First-principles data

MnPd9Au2 (space group P4/mmm), Zn substituting for Au, 1 in 4 by DFT-PBEsol (remark: doubtful) → net spin moment of the cell 9.577 μB
cubic MnAu$_2$Ga (space group Fm-3m), Ge substituting for Ga, 1 in 8 by AM05 (remark: doubtful) → net spin moment of the cell 32.39 μB